Calculated properties

Compound & Space group & Theory & Result \\
\hline
CsTlClI & P4mm & PBEsol & G_Hill 4.10 GPa; E_VRH 11.04 GPa; elastic constant C11 23.47 GPa; elastic constant C12 16.41 GPa; elastic constant C13 3.71 GPa \\
MnIrGe2 & P6/mmm & MACE-MPA-0 (machine-learned potential) & G_Hill 68.25 GPa; E_VRH 175.3 GPa; elastic constant C11 253.0 GPa; elastic constant C12 100.6 GPa; elastic constant C13 69.05 GPa; elastic constant C33 241.3 GPa \\
SnGeSi2O8 & C2 & SevenNet-0 (machine-learned potential) & G_Hill 23.84 GPa; E_VRH 49.23 GPa; highest Γ-point phonon frequency of the simulation cell 1050 cm^-1; excess enthalpy over a mechanical mixture of C2221 GeSiO4 and C2221 SnSiO4 2.089 meV per atom; VRH Poisson's ratio 0.032; aggregate compressional wave velocity VP 3.936 km s⁻¹ \\
zinc-blende SiGe & F-43m & PBE & G_Hill 56.61 GPa; E_VRH 135.8 GPa; elastic constant C11 132.7 GPa; elastic constant C12 46.52 GPa; elastic constant C44 67.98 GPa; VRH Poisson's ratio 0.199 \\